Calculated properties

With ωB97M(2) with measured sublimation enthalpies and rev-vdW-DF2's formation energy of the solid, we obtain for the reaction Ir(C2H4)2Cp(g) + 3/2 Al(CH3)2Cl(g) → IrAl(s) + 1/2 AlCl3(g) + CpH(g) + 2 C2H4(g) + 3/2 C2H2(g) + 5/2 H2(g) (remark: the same calculation in ωB97M-V missed its lab check) a reaction enthalpy at 298 K of 3.71 eV. With ωB97M(2) with measured sublimation enthalpies, we obtain for the reaction MoH2Cp2(g) + 20 H2O(g) → Mo(s) + 10 CO2(g) + 26 H2(g) (remark: the same calculation in ωB97M-V missed its lab check) a reaction enthalpy at 298 K of 6.63 eV.